First-principles data

suanite (Mg2B2O5) by r2SCAN → formation energy -2.85 eV atom⁻¹
K3FeAs2O6 [P-3m1, #164] by r2SCAN+U → formation energy -1.74 eV atom⁻¹
Ti2NbTl [P4/mmm, #123] by r2SCAN → formation energy -0.06 eV atom⁻¹
LaRhGe [P21/c] by r2SCAN → formation energy -0.98 eV atom⁻¹
LiLa2FeO6 [R-3, #148] by r2SCAN+U → formation energy -2.76 eV atom⁻¹
Li3Au2In3 [R3m, #160] by r2SCAN+rVV10 → formation energy -0.44 eV atom⁻¹
Sr2FeO4 [I4/mmm, #139] by r2SCAN → formation energy -2.53 eV atom⁻¹
pyrite-type SiP2 [Pa-3] by r2SCAN → formation energy -0.14 eV atom⁻¹
Rh2Zn5 [R-3m, #166] by r2SCAN → formation energy -0.36 eV atom⁻¹
Pd2Au3 [Cmcm, #63] by r2SCAN → formation energy -0.10 eV atom⁻¹
La3Rh2In3 [P-62m] by r2SCAN → formation energy -0.72 eV atom⁻¹
FeCo6 [C2/m, #12] by r2SCAN → formation energy -0.06 eV atom⁻¹